Simulation summary

CrHf$_2$CN$_2$ in C2/m, monoclinic was studied in r2SCAN, where its formation energy from the elements equals -1.25 eV per atom.
La$_3$EuIr$_2$Si$_6$ in P6/mmm, hexagonal was studied in r2SCAN, where its formation energy from the elements equals -0.95 eV per atom.